Calculations on F on O's site next to F on O's site in alpha-quartz SiO2 (P3221) (in its lowest form at each charge) with HSE06 (remark: the pair may not be bound; energies and stresses disagree on it; not checked against measurements) yield a relaxation volume in charge state -2 with the Fermi level at the valence band maximum of -11.9 Å3 and a relaxation volume for q = -2, E_F at the CBM of -45.5 Å3. Calculations on the Co interstitial in GaN (in the lowest-lying minimum on its diffusion path) with HSE06 (remark: not checked against measurements) yield a relaxation volume in charge state +2 with the Fermi level at the valence band maximum of 11.4 Å3 and a relaxation volume for q = +2, E_F at the CBM of 23.6 Å3. With r2SCAN, we obtain for Re on Cu's site in Cu (Fm-3m) (remark: the same calculation in PBEsol missed its lab check) a defect relaxation volume of 4.5 Å3, a formation energy sensitivity to equibiaxial tensile strain in the (111) plane, ∂E_form/∂ε of -59 meV/% and a strain coefficient of the formation energy for uniaxial stress along [100], tension positive of -8 meV/%. Calculations on In on Mo's site in Mo (Im-3m) with r2SCAN (remark: the same calculation in PBEsol missed its lab check) yield a defect relaxation volume of 3.8 Å3, a formation energy sensitivity to equibiaxial tensile strain in the (110) plane, ∂E_form/∂ε of -72 meV/% and a strain coefficient of the formation energy for uniaxial stress along [100], tension positive of -33 meV/%. With r2SCAN, we obtain for a Nb atom occupying a Sc lattice site in L12 Al3Sc (remark: not checked against measurements) a defect relaxation volume of -7.0 Å3, a formation energy sensitivity to equibiaxial tensile strain in the (001) plane, ∂E_form/∂ε of 65 meV/% and a strain coefficient of the formation energy for uniaxial stress along [100], tension positive of 27 meV/%. Calculations on a complex of a B atom occupying a C lattice site and the C vacancy in 4H-SiC (in the lowest-lying minimum on its diffusion path) with PBEsol (remark: a rival form or path lies close; not checked against measurements) yield a relaxation volume in charge state +1 with the Fermi level at the valence band maximum of 3.9 Å3 and a relaxation volume for q = +1, E_F at the CBM of 4.1 Å3. With r2SCAN, we obtain for a Ta atom occupying a Ru lattice site in B2 RuAl (remark: not checked against measurements) a defect relaxation volume of 7.2 Å3, a formation energy sensitivity to equibiaxial tensile strain in the (001) plane, ∂E_form/∂ε of -106 meV/% and a strain coefficient of the formation energy for uniaxial stress along [100], tension positive of -36 meV/%. Calculations on an As-vacancy complex in diamond (C) (in the lowest-lying minimum on its diffusion path) with PBEsol (remark: depends on the cell's size; a rival form or path lies close; the same calculation in r2SCAN missed its lab check) yield a relaxation volume in charge state -1 with the Fermi level at the valence band maximum of 5.0 Å3 and a relaxation volume for q = -1, E_F at the CBM of 4.2 Å3. Calculations on a complex of the O self-interstitial and the O self-interstitial in ordered Hf0.5Zr0.5O2 (Pc) (ordered alloy, lowest-energy configuration for each charge state) with HSE06 (remark: not checked against measurements) yield a defect relaxation volume for q = 0 of 12.6 Å3, a dE_f/dε for biaxial strain in the (001) plane, tension positive, q = 0 of -108 meV/% and a strain derivative of the defect formation energy under uniaxial tension along [100], charge state 0 of -62 meV/%. With PBEsol, we obtain for the Ni interstitial in Si (in the lowest-lying minimum on its diffusion path) (remark: a rival form or path lies close; the same calculation in r2SCAN missed its lab check) a defect relaxation volume for q = 0 of 3.3 Å3. With HSE06, we obtain for interstitial N in wurtzite AlN (P63mc) (in its lowest form at each charge) (remark: not checked against measurements) a relaxation volume in charge state +1 with the Fermi level at the valence band maximum of 11.6 Å3, a relaxation volume for q = +1, E_F at the CBM of 18.6 Å3, a biaxial strain coefficient of the formation energy ((001) plane, tensile strain positive) in charge state +1, Fermi energy at the valence-band maximum of -138 meV/%, a dE_f/dε for uniaxial stress ∥ [100] (ε > 0 in tension, q = +1, E_F = E_VBM, min. over orientations) of -71 meV/% and a max ∂E_form/∂ε for [100] uniaxial stress, tension positive, maximum taken over orientations, charge state q = +1, ε_F = VBM of -4 meV/%. With PBEsol, we obtain for the Cl interstitial in Ge (in the lowest-lying minimum on its diffusion path) (remark: a rival form or path lies close; the same calculation in r2SCAN missed its lab check) a relaxation volume in charge state +1 with the Fermi level at the valence band maximum of 26.7 Å3 and a relaxation volume for q = +1, E_F at the CBM of 33.8 Å3.